crystal & space group & theory & remark & Poisson's ratio (Voigt–Reuss–Hill average) & longitudinal wave velocity of the polycrystalline aggregate [km s⁻¹] & speed of sound (shear waves, polycrystal) [km s⁻¹] & Θ$_D$ (elastic) [K] \\
\hline
Mn4Pt2CuAg & C222 & r²SCAN & not the ground state & 0.347 & 4.210 & 2.039 & 276.8 \\